Calculated properties

Q: What does r2SCAN give for a (010) slab of SrMg3SnN4 (Cm) (thickness t = 6.9 Å)?
A: The electron affinity is 3.57 eV.

Task: estimate the TASK result for a (100) slab of MgTe (P4_2/mnm) (thickness t = 11.6 Å).
Answer: electron affinity 2.22 eV

Q: What does r2SCAN give for a (010) slab of AgInZrTe3 (P2_1/m) (thickness t = 10.2 Å)?
A: The electron affinity is 4.72 eV.

Task: estimate the r2SCAN result for the (11-20) surface of CaHgO2 (P63/mmc) (5.3 Å film).
Answer: electron affinity 2.12 eV